At the HSE06 on r2SCAN geometries level, CaO [Fm$\bar{3}$m] (fully relaxed (111)[11$\bar{2}$] shear deformation) (remark: past the first instability in r2SCAN; on a coarse k-mesh that may miss the band edges) shows a band gap (at r2SCAN's highest stress) of 3.54 eV.
At the HSE06 on r2SCAN geometries level, AsIn [F$\bar{4}$3m] ((111)[11$\bar{2}$] shear superimposed on a constant hydrostatic tensile stress of 2 GPa, other stress components relaxed, stress and strain relative to the hydrostatic state) (remark: on a coarse k-mesh that may miss the band edges) shows a band gap (at r2SCAN's highest stress) of 0.14 eV.